According to r²SCAN, the (100) surface of Ba3SrTi4O12 (I4mm) (ending in half a plane of Ti4O8 over Ba3SrO4) has a computed surface band gap of 2.24 eV.
According to r²SCAN, the (100) surface of Y2S3 (Pnma) (ending in S over Y and S) has a computed surface band gap of 0.99 eV.
According to r2SCAN+rVV10, the (012) surface of C7H6NNaO3S2 (P212121) (ending in H over H, H and NaHOS) has a computed surface band gap of 2.22 eV.
At the r²SCAN level, a (110)-oriented AgAlS2O8 surface (C2/m, monoclinic) (terminated by half a plane of O over S, half a plane of O and 2 O) shows a computed surface band gap of 3.75 eV.
According to r²SCAN, the (11-20) surface of GaAlAsP (R3m) (ending in GaAlAsP over GaAlAsP) has a computed surface band gap of 1.34 eV.
According to r²SCAN, a (210)-oriented KNOF2 surface (Pnma, orthorhombic) (terminated by F over N) has a computed surface band gap of 3.58 eV.
At the r2SCAN+rVV10 level, a (101)-oriented Ga4InCuSe8 surface (P-42m, tetragonal) (terminated by Se over Se and Ga) shows a computed surface band gap of 0.58 eV.
At the r2SCAN+rVV10 level, a (11-1)-oriented C17H9Cl2NO3Pb surface (P-1, triclinic) (terminated by H (out of C2HCl) over C, 2 H, 2 C, 2 C, OH, C2Cl (out of C2HCl) and Cl) shows a computed surface band gap of 1.74 eV.
At the r²SCAN level, a (101)-oriented beta-BaB4O7 surface (terminated by B2O3 over BaO2) shows a computed surface band gap of 5.64 eV.
At the r2SCAN+U level, the (1-11) facet of angelellite (Fe4O11As2) (P-1, triclinic) (terminated by O over FeO) shows a computed surface band gap of 2.27 eV.
At the r2SCAN+rVV10 level, a (001)-oriented SmCs3P2S8 surface (P2_1/c, monoclinic) (terminated by Cs over S) (remark: 4f levels left out) shows a computed surface band gap of 2.39 eV.
At the r²SCAN level, a (100)-oriented SnGe4O9 surface (C2, monoclinic) (terminated by O over Ge (out of GeO), O (out of GeO) and O) shows a computed surface band gap of 2.53 eV.
According to r²SCAN, a (101)-oriented Mo2ZnO7 surface (P2_1, monoclinic) (terminated by O over O and Mo) has a computed surface band gap of 3.40 eV.
According to r²SCAN, a (010)-oriented olivine MgLiAsO4 surface (terminated by half a plane of Li over O) has a computed surface band gap of 3.91 eV.
According to r²SCAN, the (110) surface of PtSnO4 (I41md) (ending in 2 O over PtSn) has a computed surface band gap of 0.71 eV.
At the r²SCAN level, a (010)-oriented HgP2 surface (Pna2_1, orthorhombic) (terminated by P over Hg) shows a computed surface band gap of 0.30 eV.
At the r²SCAN level, a (10-10)-oriented Al2SrO4 surface (P6_3, hexagonal) (terminated by 2 O over O) shows a computed surface band gap of 3.26 eV.
At the r²SCAN level, a (10-1)-oriented Al2Ca3P4 surface (C2/c, monoclinic) (terminated by Al over CaP) shows a computed surface band gap of 1.56 eV.
According to r²SCAN, the (100) surface of Cu2CdSiTe2S2 (C2) (ending in half a plane of Cu over Te) has a computed surface band gap of 0.98 eV.
According to r²SCAN, the (01-1) surface of AgAuF5 (P-1) (ending in F over F and AgAuF) has a computed surface band gap of 0.32 eV.
According to r2SCAN+rVV10, the (001) surface of KNdGeS4 (P21) (ending in K over S) (remark: 4f levels left out) has a computed surface band gap of 2.70 eV.
At the r2SCAN+U level, a (11-1)-oriented α-MoNiO4 surface (terminated by 2 O over O) shows a computed surface band gap of 2.58 eV.
According to r2SCAN+rVV10, a (100)-oriented VOF3 surface (P2_1/c, monoclinic) (terminated by F over O) has a computed surface band gap of 3.79 eV.
At the r2SCAN+rVV10 level, a (110)-oriented PNF2 surface (Cmc2_1, orthorhombic) (terminated by F over F and P) shows a computed surface band gap of 6.54 eV.